Computed values

formula, symmetry, system, functional, remark, result
bare InAs(110), -, "band of the As-Si stretch of Si bonded to As and three C (one mode per cell) at the reacting site after the step SiMe3(NMe2) → SiMe3* + NMe2*, 1.6 nm² cell", rev-vdW-DF2, the product may have lower forms, harmonic vibrational frequency 328 1/cm
bare Ir(111), -, "band of the symmetric C-H stretch of CH3 bonded to Si (3 modes per cell) at the reacting site before the step Cl* + SiMe3* → SiMe3Cl (earlier: SiMe3Cl dissociates at its bond to Cl), 1.0 nm² cell", rev-vdW-DF2, such values missed their lab check in r2SCAN+rVV10, intensity-weighted ⟨ν̃_harm⟩ 2897 1/cm
clean Mo(110), -, "band of the C-H stretch of CH3 bonded to C (the higher in wavenumber of 2 such; 2 modes per cell) at the reacting site after the step SiH3(NiPr2) → SiH3* + NiPr2*, simulation cell of 1.1 nm²", rev-vdW-DF2, such values missed their lab check in r2SCAN+rVV10; the product may have lower forms, intensity-weighted ⟨ν̃_harm⟩ 2975 1/cm
zinc-blende GaAs, F-43m, "B on Ga's site next to Cu on Ga's site, charge -1, Cs symmetry, local vibrational mode: the highest of 3", DFT-r2SCAN, a nearby empty level may soften the modes too much, harmonic frequency 516 1/cm; harmonic wavenumber for a supercell of 64 lattice sites with single-k-point sampling 526 1/cm; harmonic LVM frequency for ¹⁰B instead of ¹¹B at the defect B site 539 1/cm